{"compound": "TaSe2", "space_group": "R-3m", "system": "sheet, 1 layer", "method": "HSE06+D3(BJ)", "mean density of states in a window of roughly ±0.2 eV centred on EF [states/eV per atom]": 0.489}
{"compound": "TiPdGe", "space_group": "P6₃mc", "system": "(112̄0)-oriented surface, 8.4 Å thick layer", "method": "WC", "mean density of states in a window of roughly ±0.2 eV centred on EF [states/eV per atom]": 0.727}
{"compound": "FeCo₅Ni₂", "space_group": "I4/mmm", "method": "DFT-PBEsol", "mean density of states in a window of roughly ±0.2 eV centred on EF [states/eV per atom]": 1.118, "near-EF spin polarization [%]": -67.36, "Voigt–Reuss–Hill shear modulus [GPa]": 108.0, "Hill-averaged Young's modulus [GPa]": 280.4, "C11 [GPa]": 313.6, "C12 [GPa]": 203.1}
{"compound": "Ti₃Ta", "space_group": "Imm2", "system": "(100)-oriented surface, 7.0 Å thick layer", "method": "DFT-HSE06", "mean density of states in a window of roughly ±0.2 eV centred on EF [states/eV per atom]": 0.753}